Calculations on a nearest-neighbor In_Ga–v_Ga pair in gallium(III) nitride (GaN) (charge -2, spin 1/2, about Cs symmetry, nucleus: Ga with 4 N at 1.85 to 1.99 Å, 3.84 Å from the atom with the most spin, mean of 2 alike) with DD-PBE0 on HSE06 geometries (remark: the isotropic part lacks core polarization) yield a Fermi contact term for ⁶⁹Ga of -7.93 MHz and an axial hyperfine coupling constant b of ⁶⁹Ga (with A∥ = a + 2b) of 0.28 MHz.
Calculations on Rh on Ga's site in beta-Ga2O3 in C2/m (charge +1, spin 1/2, on the Ga site with 6 O at a mean 2.00 Å, about Cs symmetry, nucleus: Ga with 4 O at 1.82 to 1.90 Å, 3.34 Å from the atom with the most spin) with PBEsol on HSE06 geometries (remark: the isotropic part lacks core polarization) yield a Fermi contact term for ⁶⁹Ga of 22.1 MHz and an axial hyperfine coupling constant b of ⁶⁹Ga (with A∥ = a + 2b) of 2.84 MHz.
Calculations on Hf on Ga's site in zinc-blende GaP in F-43m (charge 0, spin 1/2, about D2 symmetry, nucleus: Ga with 4 P at 2.35 to 2.37 Å, 3.92 Å from the atom with the most spin, mean of 4 alike) with DD-PBE0 on HSE06 geometries (remark: the isotropic part lacks core polarization) yield a Fermi contact term for ⁶⁹Ga of 232 MHz and an axial hyperfine coupling constant b of ⁶⁹Ga (with A∥ = a + 2b) of 4.32 MHz.
With PBEsol on HSE06 geometries, we obtain for a nearest-neighbor Te_As–v_Ga pair in gallium(III) arsenide (GaAs) (charge -1, spin 1/2, about Cs symmetry, nucleus: Ga with 4 As at 2.45 to 2.48 Å, 2.45 Å from the atom with the most spin, mean of 2 alike) (remark: sensitive to the k-mesh; the isotropic part lacks core polarization) a Fermi contact term for ⁶⁹Ga of -7.04 MHz and an axial hyperfine coupling constant b of ⁶⁹Ga (with A∥ = a + 2b) of 4.64 MHz.